DFT results

Task: estimate the DD-RSH-CAM result for W on Sc's site in cubic Sc2O3 (Ia-3) (on the 8a site with 6 O neighbours at a mean 2.12 Å).
Answer: distance between W and its nearest neighbor O in the -3 charge state 2.21 Å and displacement of W from the lattice site in charge state -3 0.43 Å

Task: estimate the DD-RSH-CAM result for a substitutional W impurity at the Mg site in MgZnO2 (Pmc21) (ordered alloy).
Answer: distance between W and its nearest neighbor O in the +1 charge state 1.92 Å, displacement of W from the lattice site in charge state +1 0.34 Å, distance between W and its nearest neighbor O in the 0 charge state 1.79 Å and displacement of W from the lattice site in charge state 0 0.39 Å